{"formula": "isolated neutral C–Br diatomic system", "case": "CM-frame energies, classical scattering off the repulsive wall of the lowest electronic state found", "xc": "scalar-relativistic ωB97M-V", "remark": "not checked against measurements", "momentum-transfer cross section at 100 eV [Å²]": 2.47, "momentum-transfer cross section at 300 eV [Å²]": 1.37, "momentum-transfer cross section at 1000 eV [Å²]": 0.613, "momentum-transfer cross section at 3000 eV [Å²]": 0.259}
{"formula": "isolated neutral Cr–Xe diatomic system", "case": "CM-frame energies, classical scattering off the repulsive wall of the lowest electronic state found", "xc": "scalar-relativistic Hartree-Fock", "remark": "not checked against measurements", "momentum-transfer cross section at 100 eV [Å²]": 4.95, "momentum-transfer cross section at 300 eV [Å²]": 2.97, "momentum-transfer cross section at 1000 eV [Å²]": 1.52, "momentum-transfer cross section at 3000 eV [Å²]": 0.785}
{"formula": "isolated neutral F–Ba diatomic system", "case": "CM-frame energies, classical scattering off the repulsive wall of the lowest electronic state found", "xc": "scalar-relativistic ωB97M-V", "remark": "not checked against measurements", "momentum-transfer cross section at 100 eV [Å²]": 3.22, "momentum-transfer cross section at 300 eV [Å²]": 2.02, "momentum-transfer cross section at 1000 eV [Å²]": 1.00, "momentum-transfer cross section at 3000 eV [Å²]": 0.465}
{"formula": "isolated neutral P–Y diatomic system", "case": "CM-frame energies, classical scattering off the repulsive wall of the lowest electronic state found", "xc": "scalar-relativistic ωB97M-V", "remark": "not checked against measurements", "momentum-transfer cross section at 100 eV [Å²]": 3.97, "momentum-transfer cross section at 300 eV [Å²]": 2.35, "momentum-transfer cross section at 1000 eV [Å²]": 1.11, "momentum-transfer cross section at 3000 eV [Å²]": 0.528}
{"formula": "isolated neutral K–Kr diatomic system", "case": "CM-frame energies, classical scattering off the repulsive wall of the lowest electronic state found", "xc": "scalar-relativistic CCSD(T)", "remark": "not checked against measurements", "momentum-transfer cross section at 100 eV [Å²]": 4.58, "momentum-transfer cross section at 300 eV [Å²]": 2.55, "momentum-transfer cross section at 1000 eV [Å²]": 1.20}
{"formula": "isolated neutral V–Cu diatomic system", "case": "CM-frame energies, classical scattering off the repulsive wall of the lowest electronic state found", "xc": "scalar-relativistic PBE0", "remark": "not checked against measurements", "momentum-transfer cross section at 100 eV [Å²]": 3.19, "momentum-transfer cross section at 300 eV [Å²]": 1.94, "momentum-transfer cross section at 1000 eV [Å²]": 1.04, "momentum-transfer cross section at 3000 eV [Å²]": 0.542}
{"formula": "isolated neutral B–Sr diatomic system", "case": "CM-frame energies, classical scattering off the repulsive wall of the lowest electronic state found", "xc": "scalar-relativistic r²SCAN", "remark": "not checked against measurements", "momentum-transfer cross section at 100 eV [Å²]": 2.52, "momentum-transfer cross section at 300 eV [Å²]": 1.36, "momentum-transfer cross section at 1000 eV [Å²]": 0.590, "momentum-transfer cross section at 3000 eV [Å²]": 0.242}
{"formula": "isolated neutral Sr–In diatomic system", "case": "CM-frame energies, classical scattering off the repulsive wall of the lowest electronic state found", "xc": "scalar-relativistic ωB97M-V", "remark": "not checked against measurements", "momentum-transfer cross section at 100 eV [Å²]": 5.28, "momentum-transfer cross section at 300 eV [Å²]": 3.24, "momentum-transfer cross section at 1000 eV [Å²]": 1.81, "momentum-transfer cross section at 3000 eV [Å²]": 0.953}
{"formula": "isolated neutral Mg–Rh diatomic system", "case": "CM-frame energies, classical scattering off the repulsive wall of the lowest electronic state found", "xc": "scalar-relativistic LDA", "remark": "not checked against measurements", "momentum-transfer cross section at 100 eV [Å²]": 3.45, "momentum-transfer cross section at 300 eV [Å²]": 2.08, "momentum-transfer cross section at 1000 eV [Å²]": 1.03, "momentum-transfer cross section at 3000 eV [Å²]": 0.493}
{"formula": "an isolated pair of neutral O and Mn atoms", "case": "lowest electronic state found, classical scattering by the repulsive part of the potential, by centre-of-mass energy", "xc": "scalar-relativistic MP2", "remark": "not checked against measurements", "momentum-transfer cross section at 100 eV [Å²]": 1.93, "momentum-transfer cross section at 300 eV [Å²]": 1.15, "momentum-transfer cross section at 1000 eV [Å²]": 0.582, "momentum-transfer cross section at 3000 eV [Å²]": 0.247}
{"formula": "isolated neutral Sb–Te diatomic system", "case": "CM-frame energies, classical scattering off the repulsive wall of the lowest electronic state found", "xc": "scalar-relativistic PBE0", "remark": "not checked against measurements", "momentum-transfer cross section at 100 eV [Å²]": 5.80, "momentum-transfer cross section at 300 eV [Å²]": 3.73, "momentum-transfer cross section at 1000 eV [Å²]": 2.12, "momentum-transfer cross section at 3000 eV [Å²]": 1.13}
{"formula": "isolated neutral Se–Ru diatomic system", "case": "CM-frame energies, classical scattering off the repulsive wall of the lowest electronic state found", "xc": "scalar-relativistic MP2", "remark": "not checked against measurements; far from CCSD(T), as second order isn't enough", "momentum-transfer cross section at 100 eV [Å²]": 4.40, "momentum-transfer cross section at 300 eV [Å²]": 2.88, "momentum-transfer cross section at 1000 eV [Å²]": 1.56, "momentum-transfer cross section at 3000 eV [Å²]": 0.829}
{"formula": "isolated neutral Si–Pd diatomic system", "case": "CM-frame energies, classical scattering off the repulsive wall of the lowest electronic state found", "xc": "scalar-relativistic MP2", "remark": "not checked against measurements", "momentum-transfer cross section at 100 eV [Å²]": 3.60}
{"formula": "isolated neutral N–Sc diatomic system", "case": "CM-frame energies, classical scattering off the repulsive wall of the lowest electronic state found", "xc": "scalar-relativistic MP2", "remark": "not checked against measurements; less sure, as one determinant describes the pair poorly; the basis may hold a barely bound electron too tightly", "momentum-transfer cross section at 300 eV [Å²]": 1.17, "momentum-transfer cross section at 1000 eV [Å²]": 0.520, "momentum-transfer cross section at 3000 eV [Å²]": 0.207}
{"formula": "Sr + Sr system (two neutral atoms in free space)", "case": "CM-frame energies, classical scattering off the repulsive wall of the lowest electronic state found", "xc": "scalar-relativistic Hartree-Fock", "remark": "not checked against measurements", "momentum-transfer cross section at 100 eV [Å²]": 5.49, "momentum-transfer cross section at 300 eV [Å²]": 3.19, "momentum-transfer cross section at 1000 eV [Å²]": 1.61, "momentum-transfer cross section at 3000 eV [Å²]": 0.833}
{"formula": "isolated neutral S–Y diatomic system", "case": "CM-frame energies, classical scattering off the repulsive wall of the lowest electronic state found", "xc": "scalar-relativistic LDA", "remark": "not checked against measurements", "momentum-transfer cross section at 100 eV [Å²]": 3.96, "momentum-transfer cross section at 300 eV [Å²]": 2.38, "momentum-transfer cross section at 1000 eV [Å²]": 1.14, "momentum-transfer cross section at 3000 eV [Å²]": 0.547}